First-principles data

With DFT-r2SCAN, we obtain for Yb$_2$CaO$_4$ (space group Pnma) a magnetization of 0.25 T.